formula & system & theory & remark & intrinsic coercive field from the path's steepest slope (forward) [MV/cm] & intrinsic coercive field from the path's steepest slope (backward) [MV/cm] \\
\hline
polar orthorhombic (Pca21) ZrO2 with La on 6.25% of the cation sites and Nb on 6.25% of the cation sites & stress-free, one quasi-random Zr28La2Nb2O64 cell, uniform polarization reversal through the tetragonal structure & DFT-r2SCAN & the same calculation in r2SCAN+rVV10 missed its lab check; probably an upper bound; real films switch at far lower fields & 6.6 & 6.9 \\